With r²SCAN, we obtain for Au [Fm-3m] (in tension along [100], other stresses relaxed) a bond length d of the most stretched Au–Au pair at a tensile strain of 0% of 2.917 angstrom, a bond length d of the most stretched Au–Au pair at a tensile strain of 1% of 2.925 angstrom, a bond length d of the most stretched Au–Au pair at a tensile strain of 2.5% of 2.937 angstrom, a bond length d of the most stretched Au–Au pair at a tensile strain of 5% of 2.961 angstrom and a bond length d of the most stretched Au–Au pair at a tensile strain of 7.5% of 2.987 angstrom.